Q: What does r2SCAN+rVV10 give for SmGaTe2 in R-3m?
A: The bulk modulus is 34 GPa.

Task: estimate the r²SCAN result for RhGe32Si31 in P-43m.
Answer: bulk modulus 84 GPa

Q: What does r2SCAN+rVV10 give for LiPdZn4 in Cmcm, orthorhombic?
A: The bulk modulus is 102 GPa.

Q: What does r²SCAN give for TmIn2Sn in P4/mmm, tetragonal?
A: The bulk modulus is 64 GPa.

Task: estimate the r2SCAN+rVV10 result for RbScSe2 in R-3m, rhombohedral.
Answer: bulk modulus 46 GPa

Q: What does GGA-PBEsol give for SrNb4O6 in P4/mmm, tetragonal?
A: The bulk modulus is 209 GPa.

Q: What does r²SCAN give for Sc2NiSi3 in Fmmm, orthorhombic?
A: The bulk modulus is 118 GPa.

Q: What does r²SCAN give for ZrRuSi in P-62m, hexagonal?
A: The bulk modulus is 203 GPa.